Computed values

HSE03 run on HgSn2SeTe2 (C2, #5) finished: density of states N(E) averaged over approximately EF ± 0.4 eV = 0.341 states/eV per atom
r2SCAN run on pyrite-type SiN2, substitutional F impurity at the N site (F_N), 1 in 16 finished: theoretical maximum gap around the Fermi energy = 4.567 eV, theoretical E_LUMO − E_HOMO = 4.567 eV
MACE-MPA-0 (machine-learned potential) run on AlNi2Nb (P63/mmc, #194), neutral Ni on the Nb site (Ni_Nb), 32-atom cell, from the pure elements finished: defect formation enthalpy ΔHf = 1.80 eV
PBEsol run on Mg4Sc4CoNi (Cmmm) finished: density of states N(E) averaged over approximately EF ± 0.4 eV = 0.680 states/eV per atom, spin polarization P close to the Fermi level = -1.52 %, E_mix (ref. Mg2Sc2Co and Mg2Sc2Ni, both I4/mmm) = 2.519 meV per atom